Simulation summary

Fr₂RbLuF₆ (francium rubidium lutetium fluoride) in Fm3̄m, no. 225; PBEsol; minimum optical phonon frequency ω_min at the Γ point (imaginary modes negative): -57.00 cm-1; mean clamped-ion dielectric constant: 2.366; directionally averaged long-wavelength refractive index: 1.538; birefringence (ne − no): 0.000
intermetallic ZrPdAg in P6₃/mmc, no. 194; PBEsol; DOS within ~0.2 eV of EF: 0.672 states/eV per atom; G_VRH: 31.19 GPa; aggregate Young's modulus Y (VRH): 87.42 GPa; C11: 192.3 GPa; C12: 142.3 GPa; C13: 113.7 GPa
TaNi3 in P63/mmc; mBEEF; DOS within ~0.4 eV of EF: 0.492 states/eV per atom
intermetallic InGa₄Al in C2/m, no. 12, (100) facet, 13.5 Å film; HSE06; computed band gap Eg: 0.00 eV
intermetallic ZrCoNiSn in F4̄3m, no. 216; HSE06; computed band gap Eg: 0.00 eV
intermetallic Rh₄Ni₅ in I4/mmm, no. 139; PBEsol (remark: without LO-TO splitting); ω_max(Γ): 261 cm-1
MgRh₂Si (magnesium rhodium silicide) in P4/mmm, no. 123, neutral Rh-on-Mg antisite, 32-atom cell; r²SCAN; largest host-atom relaxation distance: 0.173 Å
intermetallic RuIr₄Co₃ in P4/mmm, no. 123, (110) facet, 3.7 Å film; vdW-DF-cx (remark: doubtful: it includes the strain energy of another functional's geometry); surface energy per unit area: 3.75 J m⁻²
PdCo₂NiGe₂ (palladium cobalt nickel germanide) in P3m1, no. 156; optB86b-vdW; DOS within ~0.2 eV of EF: 0.719 states/eV per atom; spin polarisation near the Fermi level: -15.43 %; max. atomic spin moment ms: 0.183 Bohr magnetons
Li₂NbO₃ (lithium niobium oxide) in C2/m, no. 12, Nb-site vanadium, 1 in 6; optB88-vdW (remark: doubtful: it includes the strain energy of another functional's geometry); substitution energy: 0.20 eV
Ti4InSnC2 in P-6m2; r²SCAN; computed band gap Eg: 0.00 eV
intermetallic Ba₂Sr₆Ca in C2/m, no. 12; r²SCAN; heat of formation: 0.02 eV atom⁻¹